First-principles data

pristine TiN(100), bis(ethylcyclopentadienyl)ruthenium adsorbed on a full inhibitor layer of diethyl sulfide (bound by Et2S → C2H5S* + C2H5*; 2.2 per nm²), less one molecule per cell,, surface cell area 1.78 nm² | r2SCAN+rVV10 | d_min(H_molecule–Ti_surface): 2.43 Å | height of the precursor Ru atom above the topmost heavy atom of the undisturbed layer: 1.6 Å | total Bader charge of the adsorbed molecule: -0.01 e